Calculated properties

With HSE06, we obtain for a (110)-oriented surface of Mo$_{3}$Cr$_{4}$ in I4/mmm (slab thickness = 4.2 Å) an electron work function of 4.62 eV.
Calculations on GaAl6P3As4 in P-1 with r2SCAN+SOC yield a mean density of states in a window of roughly ±0.4 eV centred on E$_{F}$ of 0.328 states/eV per atom.
With HSE12s, we obtain for a (110)-oriented surface of Ni$_{4}$Cu in I4/m (slab thickness = 7.8 Å) (remark: doubtful: the cells may be in different spin or electronic states, so their differences needn't come from the stated change) a net spin moment of 0.80 μ_B/atom.
Calculations on a film with its surfaces parallel to the (001) planes of Pt$_{5}$Ni$_{4}$ (approximately 8 Å thick, {210} in cubic notation) with HSE06 yield a theoretical band gap of 0.00 eV.
With GAM, we obtain for Ba$_{4}$CuPt$_{7}$ in P2/m (widely separated impurity pair) a mean density of states in a window of roughly ±0.4 eV centred on E$_{F}$ of 0.430 states/eV per atom.
With v2-sregTM, we obtain for Cr$_{23}$C$_{6}$ in Fm$\bar{3}$m a mean density of states in a window of roughly ±0.4 eV centred on E$_{F}$ of 0.833 states/eV per atom.
Calculations on a neutral Nb$_{\mathrm{Ti}}$ center in Ti$_{3}$Nb$_{3}$Ge$_{2}$Si in P31m (27-atom supercell, referenced to the pure elements) with MS-B86bl (remark: doubtful: it includes the strain energy of another functional's geometry) yield a ΔE$_{f}$ of 0.74 eV.
Calculations on a Ta$_{\mathrm{Zr}}$ center (12-fold site) in Zr$_{6}$SiSb$_{2}$ in P31m (1-in-18 replacement) with r²SCAN yield a mean density of states in a window of roughly ±0.4 eV centred on E$_{F}$ of 0.665 states/eV per atom.
Calculations on a neutral Al vacancy in Ca2GaAl in Cmcm (32-atom cell, from the pure elements) with r2SCAN+D4 yield a ΔE$_{f}$ of 1.34 eV.
With r2SCAN+D3(BJ), we obtain for the (110) surface of Nb5Ru in P4/mmm (6.8 Å film) an electron work function of 4.49 eV.
Calculations on a film with its surfaces parallel to the (010) planes of Ag$_{2}$PdF$_{4}$ (around 9 Å in thickness, indices relative to the ordered structure's axes, outermost F exchanged for Cl) with HSEsol yield a VBM depth below vacuum of 7.03 eV.
Calculations on PtSSe in Pm with r2SCAN+D3(BJ) yield a mean atomic volume of 19.9 Å³ per atom.
Calculations on a (10$\bar{1}$0)-oriented surface of SrRh$_{2}$ in P6$_{3}$/mmc (slab thickness = 9.3 Å) with LDA (remark: doubtful: it includes the strain energy of another functional's geometry) yield a surface energy σ of 1.56 J m-2.
Calculations on a neutral B$_{\mathrm{i}}$ center in Pd$_{4}$Ga$_{3}$Ge in R3 (32-atom supercell, referenced to the pure elements) with r2SCAN+SOC (remark: doubtful: it includes the strain energy of another functional's geometry) yield a ΔE$_{f}$ of 2.90 eV.
With HSE06, we obtain for I substituting for Se in a sheet of Ga2SeS (1 in 8) a substitution energy of 1.99 eV.
Calculations on GaAlSe$_{3}$ in C2/m with r2SCAN+D3(BJ) yield a hole effective mass m$_{h}$* harmonically averaged over directions of 1.204 m_e.
Calculations on a neutral V$_{\mathrm{Au}}$ center (8-fold site) in MgAu$_{6}$ in P4/mmm (28-atom supercell, Mg-rich conditions) with r²SCAN yield a ΔE$_{f}$ of 0.63 eV.
With r²SCAN, we obtain for Hf substituting for Ti in L12 TiIr3 in Pm-3m (1 in 8) a unit-cell edge length a of 3.863 Å, an average distance from the dopant site to its 12 nearest neighbors of 2.769 Å and a relative change in mean atomic volume of 0.943 %.
Calculations on a (11$\bar{2}$0)-oriented surface of HgInPSe in R3m (slab thickness = 8.4 Å) with PBEsol yield a surface energy σ of 0.41 J m-2.
Calculations on the (10-10) surface of SrNiO3 in P63mc (4.6 Å film) with r²SCAN yield a theoretical minimum direct band gap of 1.853 eV.
With SevenNet-0 (machine-learned potential), we obtain for a Na$_{\mathrm{Ti}}$ center (8-fold site) in Ti$_{5}$Ge$_{3}$ in P6$_{3}$/mcm (1-in-20 replacement) a substitution energy of 2.41 eV.
Calculations on a neutral Al$_{\mathrm{Ti}}$ center (next to 10 Al and 2 Ti) in Ti$_{3}$Al$_{7}$ in P$\bar{1}$ (supercell size: 30 atoms) with HSE06 yield a mean density of states in a window of roughly ±0.4 eV centred on E$_{F}$ of 0.341 states/eV per atom.
Calculations on yttrium niobate in P2/c with PBEsol yield a total (electronic + ionic) dielectric constant of 17.1.
With HSE06, we obtain for a (010)-oriented surface of ZnGaNO in Pmc2$_{1}$ (slab thickness = 11.2 Å) a theoretical minimum direct band gap of 2.708 eV.
Calculations on Y$_{2}$NiN$_{2}$ in I4/mmm with r2SCAN+rVV10 yield a mean density of states in a window of roughly ±0.2 eV centred on E$_{F}$ of 0.180 states/eV per atom.
With HSE06, we obtain for the (001) surface of V10Mn in C2/m (9.7 Å film) a theoretical band gap of 0.00 eV.
With HSEsol, we obtain for a (001)-oriented surface of RuP$_{3}$ in P$\bar{1}$ (slab thickness = 18.1 Å) an electron work function of 5.24 eV.
With mBEEF, we obtain for a (001)-oriented surface of LiInSi$_{2}$O$_{6}$ in C2/c (slab thickness = 10.1 Å) an electron affinity (EA) of 4.12 eV.
With PBEsol, we obtain for a neutral V$_{\mathrm{Pb}}$ center (site 1 of 2) in SrPb$_{3}$S$_{4}$ in Cmmm (32-atom supercell, referenced to the pure elements) a ΔE$_{f}$ of 2.85 eV.
Calculations on the (010) surface of MgCu2SiSe3Te in Cm (12.2 Å film) with HSE06 yield a theoretical band gap of 2.50 eV.
Calculations on a neutral V$_{\mathrm{In}}$ center (6-fold site) in PtAu$_{3}$In$_{2}$ in C2/m (36-atom supercell, referenced to the pure elements) with PBEsol yield a ΔE$_{f}$ of 1.65 eV.
With HSE06, we obtain for a Pb$_{\mathrm{Bi}}$ center in Pd$_{3}$Bi$_{2}$MnO$_{8}$ in P$\bar{1}$ (1-in-4 replacement) a mean density of states in a window of roughly ±0.4 eV centred on E$_{F}$ of 0.038 states/eV per atom, a spin polarisation in the vicinity of the Fermi level of 29.56 %, a net spin magnetisation per cell of 5 μ_B and a maximum local spin moment of 2.796 μ_B.